Computed values

BaCuZrO4 (I4mm) (at 4 GPa) was studied in GGA-PBEsol, where its cell volume per atom equals 13.0 Å³/atom.
orthorhombic Nb1 W5 (Cmmm) was studied in GGA-PBEsol (remark: without LO-TO splitting), where its highest Γ-point phonon frequency equals 230 cm^-1.